Computed values

According to DFT (LDA), Y6ZnSe5(010) surface [C2/m] (t_film = 6.1 Å) has a calculated band gap of 0.00 eV.
According to r2SCAN-L, ordered PtS0.75Se1.25 [Pm] (remark: doubtful: it includes the strain energy of another functional's geometry) has an energy of formation of -0.39 eV per atom.
According to DFT-PBEsol, a neutral Zn monovacancy in Cu4ZnAl3 [Pmma] (32-atom cell, μi = μi(pure element)) has a defect formation energy of 0.98 eV.
At the DFT-r2SCAN level, a neutral Cu interstitial in H4MnO2Cl2 [C2/m] (36-atom cell, from the pure elements) (remark: not the ground state) shows a defect formation energy of 3.44 eV.